DFT results

optB88-vdW run on Ba2CuAgN (P4/mmm) finished: average volume per atom = 24.8 Å^3/atom